Simulation summary

rev-vdW-DF2 gives MeCp adsorbed on Si-terminated PtSi(011) (axes b < a < c) a net Bader charge of the adsorbate of -1.07 e, a work function change upon adsorption at one adsorbate per 1.58 nm² of -0.46 eV and a highest harmonic vibrational frequency of the adsorbate of 3088 1/cm.
rev-vdW-DF2 gives Al(C2H5)F adsorbed on Al-terminated RuAl(100) a net Bader charge of the adsorbate of 0.25 e, a work function change upon adsorption at one adsorbate per 1.07 nm² of 0.08 eV and a highest harmonic vibrational frequency of the adsorbate of 2964 1/cm.
r2SCAN+rVV10 predicts that Si(100)-(2×1) with one F on each dimer atom and adsorbed ZrCl4 (coverage 0.85 per nm², intact) (remark: at best metastable, as a reacted form is lower in r2SCAN+rVV10) has a net Bader charge of the adsorbate of 0.07 e and a vacuum level shift ΔE_vac due to adsorption of 0.04 eV.
rev-vdW-DF2 gives Co(cyclo[C(CHCH3)CHCHCHCH])(EtCp) adsorbed on Si-terminated CoSi2(111) a net Bader charge of the adsorbate of -0.05 e, a work function change upon adsorption at one adsorbate per 1.49 nm² of -1.87 eV and a highest harmonic vibrational frequency of the adsorbate of 3154 1/cm.
rev-vdW-DF2 gives CH2C(CH)CH2 on Si-terminated tetragonal MoSi2(112) a net Bader charge of the adsorbate of -1.79 e, a work function change upon adsorption at one adsorbate per 1.24 nm² of -0.29 eV and a highest harmonic vibrational frequency of the adsorbate of 3061 1/cm.
rev-vdW-DF2 gives H2* on Cl-precovered Ru(0001), 6.9 Cl nm⁻² (1.02 nm² cell) a net Bader charge of the adsorbate of 0.00 e, a work-function difference between the surface with and without the adsorbate of -0.01 eV and a highest harmonic vibrational frequency of the adsorbate of 4285 1/cm.
rev-vdW-DF2 predicts that surface-bound CH2CHCH on silicon-terminated NiSi2(111) has a net Bader charge of the adsorbate of -1.25 e, a work function change upon adsorption at one adsorbate per 1.15 nm² of -0.34 eV and a highest harmonic vibrational frequency of the adsorbate of 3005 1/cm.
r2SCAN+rVV10 predicts that GaMe3 adsorbed on bare GaN(10-10) (coverage 1.01 per nm², intact) (remark: at best metastable, as a reacted form is lower in r2SCAN+rVV10) has a net Bader charge of the adsorbate of -0.09 e and a vacuum level shift ΔE_vac due to adsorption of 0.15 eV.
rev-vdW-DF2 gives MoO2(CH3)Br* on Mo(111) a net Bader charge of the adsorbate of -2.16 e, a work function change upon adsorption at one adsorbate per 1.2 nm² of 0.14 eV and a highest harmonic vibrational frequency of the adsorbate of 2825 1/cm.
r2SCAN+rVV10 gives CF2 adsorbed on OH-terminated amorphous SiO2 (4.1 OH nm⁻²) (coverage 0.69 per nm², intact) (remark: one small patch, and a learned potential made the glass; the surface is metastable, as it has a lower form; at best metastable, as a reacted form is lower in r2SCAN+rVV10) a net Bader charge of the adsorbate of 0.04 e and a vacuum level shift ΔE_vac due to adsorption of -0.04 eV.
r2SCAN+rVV10 gives Mo(C6H6)2 adsorbed on the W(110)(2×1)-O surface with O in threefold hollows at 1/2 ML (coverage 0.88 per nm², intact) a net Bader charge of the adsorbate of 0.46 e, a ΔΦ_ads of -2.13 eV and an unsigned net spin moment of the adsorbate by Hirshfeld population analysis of 0.51 μB.
rev-vdW-DF2 predicts that Al(dmap) adsorbed on Al-terminated θ-CuAl2(001) precovered with 2.7 dmap per nm² (1.83 nm² cell, dmap: 1-dimethylamino-2-propoxide) (remark: the surface itself rearranges; the search may have missed a lower arrangement of the layer) has a net Bader charge of the adsorbate of 0.03 e, a work-function difference between the surface with and without the adsorbate of -0.39 eV and a highest harmonic vibrational frequency of the adsorbate of 3034 1/cm.
r2SCAN+rVV10 gives SiCl4 on F-terminated monoclinic HfO2(-111), 18.3 F per nm² (coverage 0.76 per nm², intact) (remark: the surface is metastable, as it has a lower form) a net Bader charge of the adsorbate of 0.04 e and a vacuum level shift ΔE_vac due to adsorption of -0.14 eV.
r2SCAN+rVV10 predicts that N2H4 adsorbed on the bare (111) facet of Rh (coverage 1.01 per nm², intact) has a net Bader charge of the adsorbate of 0.26 e and a ΔΦ_ads of -1.55 eV.
rev-vdW-DF2 predicts that Mo(NH2)(CO)5 on Mo/N-terminated β-Mo2N(001) has a net Bader charge of the adsorbate of -1.88 e, a work function change upon adsorption at one adsorbate per 1.62 nm² of 0.51 eV and a highest harmonic vibrational frequency of the adsorbate of 3422 1/cm.
rev-vdW-DF2 predicts that surface-bound CH3CH on aluminum-terminated Al3Ti(110) has a net Bader charge of the adsorbate of -1.46 e, a work function change upon adsorption at one adsorbate per 1.4 nm² of -0.12 eV and a highest harmonic vibrational frequency of the adsorbate of 2988 1/cm.
r2SCAN+rVV10 gives adsorbed C2H6 on clean NiAl(110) (coverage 1.08 per nm², intact) a net Bader charge of the adsorbate of -0.04 e and a ΔΦ_ads of -0.11 eV.
rev-vdW-DF2 predicts that CCC* on Ir(211) has a net Bader charge of the adsorbate of -0.81 e, a work function change upon adsorption at one adsorbate per 1.09 nm² of 0.04 eV and a highest harmonic vibrational frequency of the adsorbate of 1396 1/cm.
r2SCAN+rVV10 predicts that SiH3 on an initially clean (010) face of NiSi, orthorhombic Pnma cell, shortest axis b (coverage 0.89 per nm², intact) (remark: the thin slab distorts; the surface is metastable, as it has a lower form; at best metastable, as a reacted form is lower in r2SCAN+rVV10) has a net Bader charge of the adsorbate of -0.12 e, a ΔΦ_ads of -0.23 eV and an unsigned net spin moment of the adsorbate by Hirshfeld population analysis of 0.00 μB.
r2SCAN+rVV10 predicts that TiBr4 adsorbed on bare α-Al2O3(0001) (coverage 0.73 per nm², intact) (remark: partly dissociated, with a bond stretched by over 18%) has a net Bader charge of the adsorbate of -0.45 e and a vacuum level shift ΔE_vac due to adsorption of 0.52 eV.
rev-vdW-DF2 gives surface-bound SiF on silicon-terminated TaSi2(10-12) a net Bader charge of the adsorbate of -0.30 e, a work function change upon adsorption at one adsorbate per 1.53 nm² of 0.13 eV and a highest harmonic vibrational frequency of the adsorbate of 820 1/cm.
rev-vdW-DF2 predicts that Ti(N(CH3)2)2Cl adsorbed on Al-terminated γ-TiAl(110) has a net Bader charge of the adsorbate of -0.79 e, a work function change upon adsorption at one adsorbate per 1.37 nm² of -0.50 eV and a highest harmonic vibrational frequency of the adsorbate of 3003 1/cm.
rev-vdW-DF2 predicts that CH2C(CH2)O* on Cu(111) has a net Bader charge of the adsorbate of -0.74 e, a work function change upon adsorption at one adsorbate per 0.9 nm² of -0.38 eV and a highest harmonic vibrational frequency of the adsorbate of 3103 1/cm.
r2SCAN+rVV10 predicts that C2H4 adsorbed on TiN(111) with O occupying all sites of the next N layer (coverage 1.08 per nm², intact) (remark: an idealized termination) has a net Bader charge of the adsorbate of 0.02 e and a ΔΦ_ads of -0.05 eV.